{"formula": "a Ge dangling bond (backed by three Ge) near the interface of GeO2 on Ge(001)", "case": "1.5 Å into the Ge from interface 2, total charge 0, reaction: Ge• + NH3 → Ge-NH2 + H", "xc": "LC-ωPBE", "remark": "one path at one site in one model; the bonds that change differ from those named; the released atom ends up bonded, not free; not checked against measurements", "energy of the initial state relative to the neutral dangling bond alone and NH3 in the gas [eV]": 0.25, "energy of the transition state relative to the neutral dangling bond alone and NH3 in the gas [eV]": 1.13}
{"formula": "Si dangling bond backed by two Si and one Ge near the SiO₂/Si₀.₅Ge₀.₅(001) interface, with the Si₀.₅Ge₀.₅ strained to Si", "case": "0.8 Å into the Si0.5Ge0.5 from interface 2, total charge 0, reaction: Si• + NH3 → Si-NH2 + H", "xc": "LC-ωPBE", "remark": "one path at one site in one model; the bonds that change differ from those named; the released atom ends up bonded, not free; not checked against measurements", "energy of the initial state relative to the neutral dangling bond alone and NH3 in the gas [eV]": 0.14, "energy of the transition state relative to the neutral dangling bond alone and NH3 in the gas [eV]": 1.72, "energy of the final state relative to the neutral dangling bond alone and NH3 in the gas [eV]": 0.60}